formula  symmetry  case  method  remark  surface energy [J/m²]
(312) CuAl2-type BMn2 surface  -  -  DFT (r2SCAN)  -  2.61
L10 CrPt  P4/mmm  (001) surface  DFT (r2SCAN)  -  2.45
(120) AsNaS2 surface  P2_1/c  -  DFT (r2SCAN)  -  0.20
(321) SnTe4Tl2Zn surface  I-42m  -  DFT (r2SCAN)  -  0.25
(001) AsC3F8N3 surface  C2/c  -  r²SCAN+rVV10  -  0.08
(111) FeGaLa2O6 surface  P2_1/c  -  r²SCAN+U  -  1.15
(210) cubic perovskite NbO3Sr surface  Pm-3m  -  r²SCAN+rVV10  -  1.61
AcIr2Zn4  P42/mnm  (201) surface  DFT (r2SCAN)  -  1.28
Sr2SiO4  Pnma  (011) surface  DFT (r2SCAN)  perhaps lowered by a distortion  1.01
(114) Ge2InSb surface  I-42d  -  r²SCAN+rVV10  -  0.72
(010) AgCCsO3 surface  Ibca  -  DFT (r2SCAN)  -  0.16
(211) Cu4Te4Zr surface  P-43m  -  r²SCAN+rVV10  may be polar  0.65
(100) BiRhSm surface  Pnma  -  r²SCAN+rVV10  -  1.29
Mo3Sb7  Im-3m  (110) surface  DFT (r2SCAN)  -  0.99
gahnite (Al2O4Zn)  -  (311) slab  DFT (r2SCAN)  may be polar  1.96
(11-1) Al18Mn8Ni9Sb surface  C2/m  -  DFT (r2SCAN)  -  1.35
Ga16Ge7CS8  I-4  (114) surface  DFT (r2SCAN)  -  0.73
(212) BNiRh2Y surface  P4/mmm  nonmagnetic calculation  DFT (r2SCAN)  -  2.27
(001) InMoO3 surface  P2_1/m  -  r²SCAN+U+rVV10  -  0.47
(10-10) BiLuO3 surface  R3c  -  DFT (r2SCAN)  -  1.00
(001) ordered GeSe0.5S0.5 surface  Pmc2_1  -  r²SCAN+D4  -  0.23
(001) Ag2Se surface  Pnma  -  DFT (r2SCAN)  -  0.31
(110) HfPd3 surface  Pm-3m  -  DFT (r2SCAN)  -  2.04
(105) BiLu5Pd2 surface  I4/mcm  -  DFT (r2SCAN)  -  1.10
(001) Ga15Ir24La8Ti surface  Cmm2  -  DFT (r2SCAN)  -  1.78
(021) AlBr48Sb15 surface  Cm  -  r²SCAN+rVV10  -  0.17
(011) In5La surface  Immm  -  DFT (r2SCAN)  -  0.65
(100) BaMg26Se27 surface  Fm-3m  -  DFT (r2SCAN)  -  0.34
La2Pt3GaSi4  Ibam  (010) surface  DFT (r2SCAN)  -  1.23
(1-11) Cu5O10P2 surface  P-1  -  r²SCAN+U+rVV10  -  1.01
YMg16Al12  I-43m  (211) surface  DFT (r2SCAN)  -  0.84
(130) CuN2Zr4 surface  Cmcm  -  DFT (r2SCAN)  -  1.76